Formula	Space group	Functional	Remark	Hole eff. mass (directional harmonic avg.) [m_e]
fcc Ar	Fm-3m	r2SCAN+D3(BJ)	doubtful	2.754